First-principles data

Within r²SCAN, cubic InCuGe (F-43m) is found to have a DOS within ~0.2 eV of EF of 0.226 states/eV per atom and a mean carrier speed at the Fermi energy of 9.185 10⁵ m/s.
NbRhAl2 (P4/mmm) was studied in SCAN, where its DOS within ~0.2 eV of EF equals 0.345 states/eV per atom and its mean carrier speed at the Fermi energy equals 5.405 10⁵ m/s.